DFT results

Formula & Space group & Case & Method & Nearest-neighbour Sc–N distance, charge state 0 [Å] & Δr(Sc) from the lattice site, q = 0 [Å] & Nearest-neighbour Sc–N distance, charge state -1 [Å] & Δr(Sc) from the lattice site, q = -1 [Å] & Nearest-neighbour Sc–N distance, charge state -2 [Å] & Δr(Sc) from the lattice site, q = -2 [Å] \\
\hline
beta-silicon nitride & P6₃/m & scandium-for-silicon substitution (ScSi) & r²SCAN & 1.97 & 0.14 & 1.99 & 0.14 & 2.00 & 0.31 \\